| Compound | System | Functional | Remark | Result |
|---|---|---|---|---|
| H interstitial (H_i) near the interface, o-Hf0.5Zr0.5O2(100) on a-Al2O3 | host a-Al2O3, depth from interface 1: 3.6 Å, bonded neighbors: 1 O at q = +1, 2 Al at q = -1 | HISS | one site in one model; a metastable level in HSE06; the same calculation in HSE06 missed its lab check | ε(0/-1) above the valence band of orthorhombic-phase Hf0.5Zr0.5O2 3.10 eV |
| SiH3SiH2 on Cl-precovered (7.2 Cl/nm²) Ru/Si-terminated CsCl-type RuSi(110) | 0.97 nm² surface supercell | rev-vdW-DF2 | the surface itself rearranges; an adsorbate has partly split | net QTAIM charge on the adsorbate 0.68 e; ΔΦ_ads -0.21 eV; ω_max of the adsorbate (harmonic) 2179 1/cm |
| amorphous indium-gallium oxide (1:1 In:Ga) | In atom (bonded to 6 O; 2.66 Å from the defect) at an O vacancy (charge +2; the missing O was bonded to 1 In and 3 Ga; nearest metals Ga at 2.2 Å, Ga at 2.3 Å, Ga at 2.3 Å, In at 2.7 Å and Ga at 3.0 Å) | DFT (r2SCAN) | such values missed their lab check, which had only other elements; a learned potential made the glass | quadrupole coupling constant C_Q of ¹¹⁵In 272 MHz; quadrupolar asymmetry parameter η_Q 0.84 |
| interstitial O near the interface of amorphous HfO2 on amorphous Al2O3 | 3.2 Å into the amorphous HfO2 from interface 2, bonded to 1 Al + 1 Hf + 1 O at charge +2, bonded to 1 Al + 2 Hf at charge -2 | DFT (r2SCAN) | one site in one model; a metastable level in HSE06; the same calculation in HSE06 missed its lab check | (0/-1) charge transition level above the a-HfO2 VBM 1.35 eV |